Calculated properties

At the HSE06 level, Au<sub>8</sub>MnCu<sub>3</sub> (C2/m) shows a mean density of states in a window of roughly ±0.4 eV centred on E<sub>F</sub> of 0.251 states/eV per atom, a spin polarization near E<sub>F</sub> of -4.25 % and a maximum site-projected spin moment of 4.520 Bohr magnetons.